[PBE0-D3(BJ)//ωB97X-D3(BJ)] gas-phase ion-pair formation e⁻ + TiMeF → TiF⁺ + CH3⁻ + e⁻ (remark: not checked against measurements): thermochemical threshold at 0 K = 9.74 eV
[ωB97M-V//ωB97X-D3(BJ)] gas-phase dissociative electron attachment e⁻ + AlMe2(nPr) → AlMe2⁻ + nPr (remark: not checked against measurements): thermochemical threshold at 0 K = 2.49 eV